Simulation summary

HfGeSi$_{2}$O$_{8}$ in I$\bar{4}$m2, #119
functional: DFT-PBEsol
remark: without LO-TO splitting
top optical phonon: 1067 cm⁻¹

MgVHg$_{6}$ in P$\bar{6}$m2, #187
functional: PET-OMat-S (machine-learned potential)
remark: doubtful: it relaxed to a cell whose proportions differ from the given one's by over 8%; without LO-TO splitting
top optical phonon: 181 cm⁻¹